Simulation summary

| Crystal | Space group | System | Theory | Remark | Equilibrium activation energy of diffusion by Ni vacancies, from its most stable site (Ni-rich) [eV] | Equilibrium activation energy of diffusion by Al vacancies, from its most stable site (Ni-rich) [eV] | Equilibrium activation energy of diffusion by Ni vacancies, from its most stable site (Al-rich) [eV] | Equilibrium activation energy of diffusion by Al vacancies, from its most stable site (Al-rich) [eV] |
|---|---|---|---|---|---|---|---|---|
| Al₃Ni₂ | P3̄m1 | Sn impurity, rich limits set by the pure elements or spontaneous vacancies, ignoring other compounds | PBEsol on r²SCAN geometries | the same calculation in r2SCAN missed its lab check; this route is in doubt | 6.90 | 2.62 | 2.76 | 3.66 |